| formula | symmetry | system | measured | method | remark | result |
|---|---|---|---|---|---|---|
| cubic InYb$_{3}$C | Pm$\bar{3}$m, cubic | substitutional germanium impurity at the carbon site, 1 in 7 | - | optPBE-vdW | - | density of states within about 0.4 eV of the Fermi level 1.248 states/eV per atom |
| hexagonal CuSrP(11$\bar{2}$0) surface | P$\bar{6}$m2, hexagonal | 6.1 Å film | - | HSE06 | - | calculated smallest direct gap 0.887 eV |
| monoclinic Zr$_{3}$Si$_{2}$Ge | C2/c, monoclinic | - | - | PET-OMAD-S (machine-learned potential) | - | volume 17.6 Å³ per atom |
| monoclinic IrCaO$_{4}$ | C2/c, monoclinic | - | - | PBEsol | - | volume 13.9 Å³ per atom |
| tetragonal Mn$_{3}$V$_{2}$Ta | P4/mmm, tetragonal | neutral tantalum-on-vanadium antisite defect, 24-atom cell, from the pure elements | - | r2SCAN+rVV10 | - | formation energy 0.23 eV |
| Cs2PbGeBr6 | I4/mmm | I substituting for Br, 1 in 18 | - | r2SCAN+rVV10 | doubtful: it includes the strain energy of another functional's geometry | substitution energy 0.55 eV |
| hexagonal Li$_{10}$N$_{3}$Br | P$\bar{6}$m2, hexagonal | neutral lithium vacancy (12-fold site), 28-atom cell | - | PBEsol | - | net spin moment of the cell 1 μB; largest spin moment on one atom 0.355 μB |
| monoclinic Ni$_{3}$AgRu$_{2}$ | Pm, monoclinic | - | - | r2SCAN | - | net magnetic moment 0.87 μB per atom |
| tetragonal BiMgBaH(100) surface | P4/nmm, tetragonal | 7.1 Å film | - | HSE06 | - | surface energy 0.61 J/m² |
| Ta4V2C3 | P3m1 | neutral C vacancy (site 2 of 3), 36-atom cell, from the pure elements | - | SevenNet-0 (machine-learned potential) | - | formation energy 1.78 eV |
| CsC2N5 | C2/c | Ge substituting for C (2-fold site), 1 in 8 | - | MS-B86bl | doubtful: it includes the strain energy of another functional's geometry | substitution energy 3.36 eV |
| rhombohedral B$_{2}$PSb(11$\bar{2}$0) surface | R3m, rhombohedral | 6.9 Å film | - | vdW-DF-cx | doubtful: it includes the strain energy of another functional's geometry | surface energy 1.40 J/m² |
| wurtzite CdS | P6$_{3}$mc, hexagonal | substitutional mercury impurity at the cadmium site, 1 in 18 | undoped CdS (wurtzite, P63mc): band gap 2.42 eV (at Γ) | DD-RSH-CAM | - | calculated widest gap near the Fermi level 2.684 eV; calculated gap between filled and empty levels 2.684 eV |
| PtSbSe | P3m1 | Ge substituting for Sb, 1 in 9 | - | HSE06 | - | density of states within about 0.4 eV of the Fermi level 0.331 states/eV per atom |
| tetragonal Ir$_{2}$TaMg | P4/mmm, tetragonal | - | - | r2SCAN | - | volume 15.6 Å³ per atom |
| wurtzite CdSe | - | substitutional palladium impurity at the cadmium site, 1 in 18 | - | r2SCAN | - | net spin moment of the cell 2 μB; largest spin moment on one atom 0.869 μB |
| rhombohedral MgCa$_{3}$O$_{8}$ | R$\bar{3}$, rhombohedral | - | - | DD-PBE0 | - | calculated band gap 6.99 eV |
| tetragonal AgMgCa$_{4}$ | P4/mmm, tetragonal | substitutional lithium impurity at the silver site, 1 in 4 | - | HSE06 | - | substitution energy 0.55 eV |
| TaNb10 | C2/m | (001) surface, 14.1 Å film | - | HSE06 | - | calculated band gap 0.00 eV |
| tetragonal Cu$_{2}$Nb(101) surface | I4/mmm, tetragonal | 10.5 Å film | - | BEEF-vdW | doubtful: it includes the strain energy of another functional's geometry | surface energy 1.94 J/m² |
| CaVB4 | P6/mmm | (11-20) surface, 6.1 Å film | - | HSE06 | - | density of states within about 0.2 eV of the Fermi level 0.207 states/eV per atom |
| Cu5In | Cmmm | (100) surface, 5.7 Å film | - | PET-OMAD-S (machine-learned potential) | - | surface energy 1.45 J/m² |
| Pt$_{2}$Nb$_{3}$Ti$_{4}$ | - | thin (10$\bar{1}$0)-oriented layer, about 8 Å thick (on the ordered crystal's own axes), with Pd for the outermost Pt | - | HSE12s | - | calculated band gap 0.00 eV |
| perovskite ZnGeO$_{3}$ | Pnma, orthorhombic | substitutional platinum impurity at the zinc site, 1 in 8 | - | HSE06 | - | calculated widest gap near the Fermi level 1.876 eV; calculated gap between filled and empty levels 1.876 eV |